At the r²SCAN+rVV10 level, KAgTeI$_{6}$ [P312, no. 149] shows an EFG V$_{zz}$ (K) of -0.32 ×10²¹ V/m², a quadrupole asymmetry parameter for potassium of 0.00, an absolute value of eQV_zz/h at the potassium nucleus of 0.467 MHz, a frequency of the uppermost K NQR line of 0.234 MHz, an EFG V$_{zz}$ (Ag) of 0.27 ×10²¹ V/m² and a quadrupole asymmetry parameter for silver of 0.00.
At the r2SCAN meta-GGA level, indium triphosphide [R$\bar{3}$m, no. 166] shows an EFG V$_{zz}$ (In) of 5.90 ×10²¹ V/m², a quadrupole asymmetry parameter for indium of 0.00, an absolute value of eQV_zz/h at the indium nucleus of 110 MHz, a frequency of the uppermost In NQR line of 18.3 MHz, an EFG V$_{zz}$ (P) of -5.07 ×10²¹ V/m² and a quadrupole asymmetry parameter for phosphorus of 0.94.